1. oxygen vacancy near the a-HfO2/a-Al2O3 interface, in the amorphous Al2O3, 5.0 Å away from interface 1: HISS (remark: one site in one model; a metastable level in HSE06; the defect moves or rebonds away from this site; includes a wider rearrangement of the stack; an unsure charge correction; a lower structure may be missing; the same calculation in HSE06 missed its lab check) thermodynamic transition level ε(+2/+1) relative to the valence band maximum of amorphous HfO2 5.37 eV
2. Pd2Si (palladium silicide) (P-62m), substitutional nickel impurity at the palladium site (Ni_Pd), lowest-energy inequivalent site, rich limits bounded by the elemental phases or spontaneous vacancy formation, competing compounds not considered: PBEsol on r2SCAN geometries (remark: not checked against measurements) defect formation energy of dissolved Ni, Pd-rich chemical potentials, bulk Ni reference 0.31 eV, defect formation energy of dissolved Ni, Si-rich chemical potentials, bulk Ni reference -0.84 eV
3. amorphous SiO2 with an areal OH density of 4.1 groups/nm², reaction O-H* + O-GeCl3* → (O)2GeCl2* + HCl (later ligand exchange; following O-H* + GeCl4 → O-GeCl3* + HCl; the grafted Ge is bonded to one O of the surface), 1.45 nm² surface cell: transition-state theory on rev-vdW-DF2//r2SCAN+rVV10 (remark: r2SCAN+rVV10 missed its lab check on barriers; a higher saddle may lie on the way; one patch of a glass that a learned potential made) log10 of the rate coefficient for crossing the barrier, in s⁻¹, at 100 °C -2.4, log10 of the rate coefficient for crossing the barrier, in s⁻¹, at 200 °C 0.7, log10 of the rate coefficient for crossing the barrier, in s⁻¹, at 300 °C 2.7, log10 of the rate coefficient for crossing the barrier, in s⁻¹, at 400 °C 4.1
4. thermal ALD of Ni2Si on Ni-terminated δ-Ni2Si(100) (b < a < c setting) using a Ni(PF3)4/SiCl4/H2 pulse sequence, doses: 10 Pa for 2 s then 100 Pa for 10 s then 100 Pa for 10 s, with 5 s purges: a mean-field microkinetic model on optB88-vdW//rev-vdW-DF2 (worse than guessing on published processes) (remark: this model missed its lab check; growth from the precursor alone may be false; unlimited, CVD-like growth from an endless supply of gas, off the film's composition; not yet steady) net Ni GPC at 300 °C 0.76 atoms/nm², net Si GPC at 300 °C 0.58 atoms/nm²
5. clean monoclinic HfO2(-111) slab, surface Hf atom (bonded to 6 O, and to F of the adsorbate; 1.1 Å below the adsorbate-free surface's top heavy atom; one of 3 alike) beside reacted TaF5 (split into F4Ta (on Hf and O) and F (on Hf)), coverage 0.76 × 10¹⁴ cm⁻²: r2SCAN+rVV10 (remark: other products may be lower) minimum Hf–O bond length 2.04 angstrom, longest Hf–O bond 2.21 angstrom, surface–adsorbate Hf–F bond length 2.20 angstrom
6. Al2O3(0001) (α phase, clean surface), Cl atom (bonded to Nb; Cl-Nb 2.37 Å) of intact adsorbed NbCl5, coverage 0.73 × 10¹⁴ cm⁻²: r2SCAN+rVV10 (remark: at best metastable, as a reacted form is lower) z − z(top heavy atom of the adsorbate-free surface) 2.3 angstrom
7. rutile SnO2 (P42/mnm), N on O's site next to N on O's site, charge -1, spin 1/2, about Cs symmetry, nucleus: Sn with 5 O at 2.05 to 2.08 Å and 1 N at 2.11 Å, 2.11 Å from the atom with the most spin, mean of 2 alike: HSE06 (remark: the isotropic part lacks core polarization) isotropic ¹¹⁹Sn hyperfine coupling constant A_iso 343 MHz, A_dip(¹¹⁹Sn) (A∥ = A_iso + 2A_dip) 9.88 MHz
8. C on O's site with added H near the interface of amorphous Al2O3 on amorphous InGaZnO4, 0.1 Å into the amorphous InGaZnO4 from interface 2: r2SCAN (remark: one site in one model; includes a wider rearrangement of the stack; an unsure charge correction; its depth differs with its charge; the passivant doesn't stay bonded at the defect; not checked against measurements) binding energy of H relative to a free H atom (positive if bound), Fermi level at the VBM of amorphous InGaZnO4 4.29 eV, energy required to remove the H atom to a free atom, with the Fermi level at midgap of amorphous InGaZnO4 3.54 eV, binding energy E_b referenced to an isolated H atom, positive for a bound state, for the Fermi level at the conduction band minimum of amorphous InGaZnO4 2.78 eV
9. monoclinic zirconium oxide (P2_1/c), substitutional scandium impurity at the zirconium site paired with a substitutional yttrium impurity at the zirconium site (Sc_Zr–Y_Zr), charge -1, spin 1/2, about C1 symmetry, nucleus: O with 2 Zr at 2.05 to 2.12 Å and 1 Sc at 2.08 Å, 2.8 Å from the atom with the most spin: r2SCAN on HSE06 geometries (remark: this charge is never the stable one; in a test radical the isotropic part was over 25% off the all-electron value) isotropic hyperfine parameter a for ¹⁷O -12.9 MHz, uniaxial hyperfine constant b of the oxygen-17 nucleus (A∥ = a + 2b) -10.9 MHz
10. Si3N4 (amorphous, surface NH2: 4.3 nm⁻², surface NH: 4.3 nm⁻²), band of the antisymmetric C-H stretch of CH3 bonded to N (the 2nd highest in wavenumber of 3 such; 4 modes per cell) at the reacting site after the step N-H* + Hf(NMe2)4 → N-Hf(NMe2)3* + HNMe2, cell area 1.2 nm²: rev-vdW-DF2 (remark: one small patch, and a learned potential made the glass; the product may have lower forms) average length of the bonds undergoing the stretching vibration 1.105 angstrom
11. Ti substituted at the W position in non-crystalline Ni55W45, unweighted average over sites: r2SCAN (remark: not checked against measurements; a learned potential made the glass; only 1 site gave a value; sites were chosen for an easy hop of the host's atom) attractive interaction energy with a neighbouring W vacancy (negative if repulsive) 0.07 eV, barrier to jump into a neighbouring W vacancy 0.31 eV
12. C-type scandium(III) oxide, substitutional aluminum impurity at the scandium site paired with a hydrogen interstitial defect (Al_Sc–H_i), ground-state configuration in each charge state: r2SCAN (remark: not checked against measurements) algebraically smallest eigenvalue of P_ij, the elastic dipole tensor, in the +1 charge state with E_F at the valence-band edge (positive if the crystal expands) -8.8 eV, middle of the three eigenvalues of the elastic dipole P, charge state q = +1, Fermi level pinned at the VBM, P > 0 for expansion -6.8 eV, highest principal component of the elastic dipole tensor, P_max (charge state +1, Fermi level at the valence band maximum, positive for expansion of the host) -3.8 eV
13. bare anatase TiO2(101), N atom (bonded to H and 2 C; donating an H bond to O) of intact adsorbed pyrrole, coverage 0.86 per nm²: r2SCAN ΔSCF on r2SCAN+rVV10 geometries (remark: not checked against measurements) core-level N 1s binding-energy shift (relative to N bonded to H and 2 C in gaseous pyrrole) -0.74 eV, initial-state part of the N 1s shift (relative to N bonded to H and 2 C in gaseous pyrrole) 0.65 eV, final-state (screening) part of the N 1s shift (relative to N bonded to H and 2 C in gaseous pyrrole) -1.39 eV
14. an O vacancy near the interface of HfO2 on GaN(0001), 4.8 Å into the amorphous HfO2 from interface 1, the Ga face, (0001), of GaN against HfO2, total charge +1, reaction: H in the O vacancy → the vacancy + H on a nearby anion: HISS (remark: one path at one site in one model; a higher saddle may be missing; not checked against measurements) E_a (forward) 2.67 eV, activation energy of the reverse reaction 0.50 eV
15. N monomer on bare InP(110): PBEsol (remark: not checked against measurements; the adatom is metastable, as it's lower once it enters or rearranges the surface) adatom adsorption energy E_ads (gas-phase atom as zero, negative if bound) -3.629 eV
16. substitutional tantalum at the Hf site in the 180° polarization domain wall lying on (100) in Pca2_1 HfO2, opposite tetragonal pattern on the two sides of the wall, polar layers matched, in the +1 charge state, at (0, 0, 0) of the non-polar parent cell, 51 Å² wall area per defect, oxygen crosses the cation plane during wall motion: r2SCAN on r2SCAN+rVV10 geometries (remark: not checked against measurements) ΔE‡ for motion of the undefected domain wall, same area of wall 0.090 eV
17. SiO2 layer on the 4H-SiC(11-20) surface, O atom (bonded to 2 Si at 1.61 Å with an angle of 164°; 2.0 Å from the defect's centre; 4.1 Å into the amorphous SiO2 from the interface) at an O vacancy (charge 0; 4.4 Å into the amorphous SiO2 from the interface) in a stack: HSE06 (remark: one small model of the interface) IAO partial charge on O in the ground state -0.93 e
18. adsorbate-free Cu(111), N atom (bonded to C and Mo, and to Cu of the surface) of intact adsorbed Mo(NtBu)2(NMe2)2, coverage 0.67 × 10¹⁴ cm⁻²: RPBE ΔSCF on r2SCAN+rVV10 geometries (remark: not checked against measurements) core-level N 1s binding-energy shift (relative to N bonded to C and Mo in gaseous Mo(NtBu)2(NMe2)2, after adding the adsorbate-free surface's work function) 0.20 eV
19. Ta4N3 (I4/mmm), Cu migration by the interstitial mechanism, vacancy-ordered rock-salt structure: r2SCAN Bader charge on Cu in the most stable configuration -1.25 e, Cu magnetic moment in the lowest-energy configuration 0 Bohr magnetons, defect-induced volume change upon relaxation, lowest-energy state 11.3 Å^3, minimum Cu-Ta distance in the ground state 2.30 angstrom
20. bare MgO (100) substrate, intact adsorbed Zr(NMe2)4, coverage 0.71 × 10¹⁴ cm⁻²: r2SCAN on r2SCAN+rVV10 geometries vacuum-level shift upon adsorption (vs. the adsorbate-free surface) -0.06 eV
21. diamond cubic Si (Fd-3m), Zn on Si's site next to Zn on Si's site, net spin 2 μB at charge 0 and 1 μB at charge -1: HSE06 (remark: the spin is unsure) ΔQ (0/-1) 0.99 amu^½ Å, largest atomic displacement between the 0 and -1 charge states 0.06 angstrom
22. α-gallium(III) nitride, substitutional indium impurity at the gallium site paired with a substitutional manganese impurity at the gallium site (In_Ga–Mn_Ga), charge 0, spin 2, about Cs symmetry, nucleus: N with 3 Ga at 1.94 Å and 1 Mn at 2.03 Å, 2.03 Å from the atom with the most spin: HSE06 smallest-magnitude principal value of the ¹⁴N hyperfine tensor 2.31 MHz, intermediate-magnitude principal value of the ¹⁴N hyperfine tensor 3.40 MHz, principal ¹⁴N hyperfine coupling constant of largest magnitude 4.95 MHz, core contribution to A_iso(¹⁴N) -0.51 MHz
23. bare p(2×2) buckled-dimer (100) surface of germanium modified by adding 4.7 HBr per square nanometer, recoil ejection of Br from the surface, one trajectory with 3.991 eV imparted along the outward normal to the topmost atom, Br, held to the surface by 1 Br-Ge bond, 1.28 nm² surface cell at 0 K: r2SCAN molecular dynamics ΔE_pot at 18.39 fs 0.76 eV, ΔE_pot at 38.19 fs 1.61 eV, ΔE_pot at 60.19 fs 2.25 eV, ΔE_pot at 90.99 fs 2.81 eV, ΔE_pot at 132.79 fs 3.18 eV
24. B4 zinc(II) oxide, substitutional silver impurity at the zinc site paired with a zinc vacancy (Ag_Zn–V_Zn), charge 0, spin 1/2, about Cs symmetry, nucleus: Zn with 4 O at 1.94 to 2.01 Å, 2.01 Å from the atom with the most spin, mean of 2 alike: r2SCAN on HSE06 geometries (remark: the isotropic part lacks core polarization) ⁶⁷Zn isotropic hyperfine interaction A_iso -17.1 MHz, ⁶⁷Zn anisotropic hyperfine constant b (A∥ = a + 2b) -1.63 MHz